{"formula": "Rh", "sg": "R-3m", "case": "(0001) surface, 4.4 Å film", "xc": "r2SCAN+SOC", "work function [eV]": 5.18, "lab value": "Rh (fcc, Fm-3m): work function = 4.8 eV (photoelectric)"}
{"formula": "trigonal TaMo₅", "sg": "P3̄m1", "xc": "DFT-HSE06", "remark": "doubtful: it includes the strain energy of another functional's geometry", "formation energy [eV per atom]": -0.09}